DFT results

rev-vdW-DF2 predicts that the band of the symmetric C-H stretch of CH3 bonded to C (4 modes per cell) at the reacting site after the step Hf(NEtMe)4 → Hf(NEtMe)3* + NEtMe* on bare Si(100), with buckled dimers (p(2×2)) (1.2 nm² cell) (remark: not checked against measurements; the product may have lower forms) has an infrared intensity (per cell, field normal to the surface) of 19 km/mol.

GGA-PBEsol predicts that the band of the rock of CH3 bonded to N (mixed with the bend of OH bonded to Si; umbrella of CH3 bonded to Si; the higher in wavenumber of 2 such; 2 modes per cell) at the reacting site after the step O-H* + SiMe3(NMe2) → O-SiMe2(NMe2)* + CH4 on amorphous SiO2 with 4.1 OH per nm² (1.5 nm² cell) (remark: not checked against measurements; one small patch, and a learned potential made the glass; the product may have lower forms) has an infrared intensity (per cell, field normal to the surface) of 95 km/mol.